DFT (r2SCAN) predicts that SrRh2GeSi (P4/nmm) has an ε_1 at 633 nm of -7.3 and an optical dielectric constant (imaginary part, 633 nm) of 10.
r2SCAN+U predicts that Sr18Co12O35 (P1) has a distance between the nearest cobalt and oxygen atoms of 1.82 Å and a distance between the nearest strontium and oxygen atoms of 2.39 Å.
r2SCAN+rVV10 predicts that Na2In2Se3S (C2) has an average Bader charge of Na of 0.86 e, an average Bader charge of In of 1.21 e, an average Bader charge of Se of -1.01 e and an average Bader charge of S of -1.11 e.
r2SCAN+rVV10 gives Tl4PbI6 (Pbam) a distance to the convex hull of 0.0 meV per atom, a cohesive energy per atom of 2.67 eV/atom, a mass density of 6.94 g/cm³ and a formation energy with SOC of -0.651 eV/atom. When it is measured, the density is 6.7 g/cm³ (measured density).
DFT (r2SCAN) predicts that Co5Ge7 (I4mm) has a volume-normalized absorption cross section of a small nanosphere in water (400–700 nm) of 11 μm²/μm³ and a volume-normalized absorption cross section of a small nanosphere in water (700–1350 nm) of 4.4 μm²/μm³.
hybrid DFT (HSE06) gives Ba4CoTi2O10 (Cmce) a calculated minimum direct band gap of 3.22 eV.
DFT (r2SCAN) predicts that C14 Mo2Co3Si has a magnetic polarization J of 0.11 T and a spin polarisation at the Fermi level of -19 %.
DFT (r2SCAN) predicts that TaRhAu (Imm2) has a volume-normalized absorption cross section of a small nanosphere in water (400–700 nm) of 6.3 μm²/μm³ and a volume-normalized absorption cross section of a small nanosphere in water (700–1350 nm) of 4.5 μm²/μm³.
DFT (r2SCAN) gives Sc3ZnAl3Ge2 (P-62m) a Drude plasma frequency of 3.17 eV, an rms electron group velocity at E_F of 3.72 ×10⁵ m/s, a λ × ρ_0 of 19.5 ×10⁻¹⁶ Ω m², a minimum plasma energy ħω_p of 2.87 eV, a largest principal plasma frequency of 3.31 eV and a figure of merit ρλ along the optimal transport axis of 18.4 ×10⁻¹⁶ Ω m².
DFT (r2SCAN) gives CoAlAm3S7 (P63) an average Bader charge of Co of 0.78 e, an average Bader charge of Al of 2.36 e, an average Bader charge of Am of 1.74 e and an average Bader charge of S of -1.19 e.
DFT (r2SCAN) predicts that MnRu5Si4 (P4/mmm) has a Bader volume averaged over Mn sites of 10.4 Å^3, a Bader volume averaged over Ru sites of 15.5 Å^3 and a Bader volume averaged over Si sites of 9.5 Å^3.
hybrid DFT (HSE06) predicts that C10H6N2S2 (C2/c) has a calculated band gap of 2.51 eV.